When Ta at an interstitial site in zircon-type HfSiO4 is calculated with r2SCAN with HSE06 band edges (remark: a lower state may be missing; an unsure finite-size correction), the no-phonon line energy for hole trapping by the defect in charge state +2 is 3.79 eV, the E_rel (h⁺ capture at q = +2) is 1.18 eV, the avg. phonon energy (h⁺ capture at q = +2) is 66 meV, the classical barrier ΔEb for non-radiative hole capture in the +2 charge state is 1.44 eV and the emission linewidth at 300 K for hole capture by the +2 charge state is 0.71 eV. When Cd on Al's site in YAG (Y3Al5O12) in Ia-3d (on the 16a site with 6 O neighbours at a mean 1.92 Å) is calculated with DD-RSH-CAM (remark: a lower state may be missing; a charge may not be stable; this method missed its lab check on levels), the zero-phonon line for electron capture in charge state 0 is 6.21 eV, the Franck–Condon relaxation energy on electron trapping by the 0 charge state is 0.87 eV, the average phonon energy for electron capture in charge state 0 is 77 meV, the lower bound on the electron–phonon coupling strength (Huang–Rhys S) for electron capture at defect charge 0 is 11.3, the classical electron capture barrier ΔEb (initial charge 0) is 8.21 eV and the emission peak energy for radiative electron capture in charge state 0 is 5.34 eV. When Zn at an interstitial site in ordered GeSe0.75S0.25 in P-1, no. 2 (ordered phase of the alloy) is calculated with r2SCAN+rVV10 with HSE06 band edges (remark: a lower state may be missing), the no-phonon line energy for hole trapping by the defect in charge state +1 is 0.77 eV. We ran hybrid DFT (HSE06) on Pd incorporated on the Li sublattice in LiNbO3-type TaLiO3 (remark: a charge may not be stable) and found that its zero-phonon line for electron capture in charge state +2 is 3.08 eV, its Franck–Condon relaxation energy on electron trapping by the +2 charge state is 1.46 eV, its average phonon energy for electron capture in charge state +2 is 70 meV, its lower bound on the electron–phonon coupling strength (Huang–Rhys S) for electron capture at defect charge +2 is 21.0, its classical electron capture barrier ΔEb (initial charge +2) is 0.45 eV and its emission peak energy for radiative electron capture in charge state +2 is 1.63 eV. We ran DD-RSH-CAM on interstitial Pd in ZrSiO4 in I41/amd (remark: a lower state may be missing; this method missed its lab check on levels) and found that its zero-phonon line for electron capture in charge state +2 is 4.73 eV, its Franck–Condon relaxation energy on electron trapping by the +2 charge state is 1.47 eV, its average phonon energy for electron capture in charge state +2 is 68 meV, its lower bound on the electron–phonon coupling strength (Huang–Rhys S) for electron capture at defect charge +2 is 21.4, its classical electron capture barrier ΔEb (initial charge +2) is 1.82 eV and its emission peak energy for radiative electron capture in charge state +2 is 3.27 eV. We ran hybrid DFT (HSE06) on Ru incorporated on the Dy sublattice in cubic Dy2O3 (Wyckoff 8a site, 6-fold coordinated by O, mean neighbour distance 2.28 Å) and found that its no-phonon line energy for hole trapping by the defect in charge state 0 is 2.90 eV, its E_rel (h⁺ capture at q = 0) is 0.91 eV, its avg. phonon energy (h⁺ capture at q = 0) is 65 meV, its lower bound on the HR factor for hole capture at charge 0 is 14.0, its classical barrier ΔEb for non-radiative hole capture in the 0 charge state is 1.08 eV and its PL peak position for radiative hole capture by the 0 charge state is 1.99 eV. We ran r2SCAN with HSE06 band edges on P incorporated on the O sublattice in Al2MgO4 spinel in Fd-3m, no. 227 (remark: this method missed its lab check on levels) and found that its no-phonon line energy for hole trapping by the defect in charge state -1 is 4.13 eV, its E_rel (h⁺ capture at q = -1) is 1.14 eV, its avg. phonon energy (h⁺ capture at q = -1) is 76 meV, its lower bound on the HR factor for hole capture at charge -1 is 15.0, its classical barrier ΔEb for non-radiative hole capture in the -1 charge state is 1.95 eV and its emission linewidth at 300 K for hole capture by the -1 charge state is 0.73 eV. We ran DD-RSH-CAM on Na incorporated on the Ga sublattice in ordered Ga0.25Al0.75P in P-43m, no. 215 (ordered phase of the alloy) and found that its zero-phonon line for electron capture in charge state -1 is 1.37 eV, its Franck–Condon relaxation energy on electron trapping by the -1 charge state is 0.34 eV, its average phonon energy for electron capture in charge state -1 is 37 meV, its lower bound on the electron–phonon coupling strength (Huang–Rhys S) for electron capture at defect charge -1 is 9.2, its classical electron capture barrier ΔEb (initial charge -1) is 0.79 eV and its emission peak energy for radiative electron capture in charge state -1 is 1.03 eV. We ran r2SCAN+rVV10 with HSE06 band edges on B incorporated on the Mo sublattice in 2H-MoTe2 (remark: this method missed its lab check on levels) and found that its no-phonon line energy for hole trapping by the defect in charge state -1 is 0.61 eV, its E_rel (h⁺ capture at q = -1) is 0.08 eV and its emission linewidth at 300 K for hole capture by the -1 charge state is 0.15 eV. When Ru at an interstitial site in cubic La2O3 is calculated with DD-RSH-CAM (remark: a lower state may be missing; this method missed its lab check on levels), the zero-phonon line for electron capture in charge state +3 is 3.41 eV, the Franck–Condon relaxation energy on electron trapping by the +3 charge state is 1.09 eV, the average phonon energy for electron capture in charge state +3 is 55 meV, the lower bound on the electron–phonon coupling strength (Huang–Rhys S) for electron capture at defect charge +3 is 20.0, the classical electron capture barrier ΔEb (initial charge +3) is 1.23 eV and the emission peak energy for radiative electron capture in charge state +3 is 2.32 eV. When Y incorporated on the Si sublattice in Si2CN4 in Aea2, no. 41 is calculated with hybrid DFT (HSE06) (remark: not checked against measurements), the zero-phonon line for electron capture in charge state 0 is 4.98 eV, the Franck–Condon relaxation energy on electron trapping by the 0 charge state is 1.13 eV, the average phonon energy for electron capture in charge state 0 is 91 meV, the classical electron capture barrier ΔEb (initial charge 0) is 3.27 eV, the emission peak energy for radiative electron capture in charge state 0 is 3.85 eV and the free-to-bound emission linewidth at 300 K (electron capture in charge state 0) is 0.78 eV. When H incorporated on the Se sublattice in ordered Mg0.125Zn0.875Se in F-43m, no. 216 (ordered alloy, 16e site, first shell of 3 Zn and 1 Mg atoms, mean neighbour distance 2.47 Å) is calculated with r2SCAN with HSE06 band edges (remark: this method missed its lab check on levels), the no-phonon line energy for hole trapping by the defect in charge state -1 is 1.62 eV, the E_rel (h⁺ capture at q = -1) is 0.94 eV, the avg. phonon energy (h⁺ capture at q = -1) is 41 meV, the classical barrier ΔEb for non-radiative hole capture in the -1 charge state is 0.12 eV and the emission linewidth at 300 K for hole capture by the -1 charge state is 0.57 eV. We ran r2SCAN+rVV10 with HSE06 band edges on Mn at an interstitial site in ordered Mg0.5Zn0.5Se in P-4m2, no. 115 (ordered phase of the alloy) (remark: a lower state may be missing) and found that its no-phonon line energy for hole trapping by the defect in charge state +1 is 1.93 eV, its E_rel (h⁺ capture at q = +1) is 0.95 eV, its avg. phonon energy (h⁺ capture at q = +1) is 21 meV, its lower bound on the HR factor for hole capture at charge +1 is 45.7, its classical barrier ΔEb for non-radiative hole capture in the +1 charge state is 0.25 eV and its emission linewidth at 300 K for hole capture by the +1 charge state is 0.53 eV. When Ti at an interstitial site in orthorhombic Sb2Se3 in Pnma, no. 62 is calculated with hybrid DFT (HSE06) (remark: a lower state may be missing; this method missed its lab check on levels), the zero-phonon line for electron capture in charge state +4 is 0.85 eV, the Franck–Condon relaxation energy on electron trapping by the +4 charge state is 0.18 eV, the average phonon energy for electron capture in charge state +4 is 22 meV, the lower bound on the electron–phonon coupling strength (Huang–Rhys S) for electron capture at defect charge +4 is 8.2, the classical electron capture barrier ΔEb (initial charge +4) is 0.63 eV and the emission peak energy for radiative electron capture in charge state +4 is 0.67 eV. When Ni incorporated on the Mo sublattice in 2H-MoSe2 is calculated with r2SCAN+rVV10 with HSE06 band edges (remark: this method missed its lab check on levels), the zero-phonon line for electron capture in charge state 0 is 0.77 eV, the Franck–Condon relaxation energy on electron trapping by the 0 charge state is 0.05 eV and the free-to-bound emission linewidth at 300 K (electron capture in charge state 0) is 0.12 eV. When Mn at an interstitial site in FeSi-type RuSi in P213, no. 198 is calculated with DD-RSH-CAM (remark: an unsure finite-size correction; a lower state may be missing; a charge may not be stable; this method missed its lab check on levels), the no-phonon line energy for hole trapping by the defect in charge state -1 is 0.24 eV.